Calculated properties

Y$_{2}$Sc$_{3}$AlN$_{6}$ (010) (space group C2/m), thickness t = 14.6 Å; GGA-PBE; surface energy per unit area: 2.16 J m-2
HfZr$_{3}$TiN$_{5}$ (space group R3m); r²SCAN; mean density of states in a window of roughly ±0.4 eV centred on E$_{F}$: 0.332 states/eV per atom
ruthenium tribromide (space group P6$_{3}$/mcm), neutral Ru monovacancy (V$_{Ru}$), supercell of 24 atoms; GGA-PBE (remark: doubtful); mean density of states in a window of roughly ±0.4 eV centred on E$_{F}$: 0.845 states/eV per atom
MnCoSn (space group P63/mmc), (11-20) surface, 6.4 Å film; GGA-PBEsol; calculated band gap: 0.00 eV